Simulation summary

Within RPBE, Ta1 W1 (Cmmm, no. 65) (+1.5% uniaxial strain along [100]) is found to have a mean atomic volume of 17.3 A^3/atom.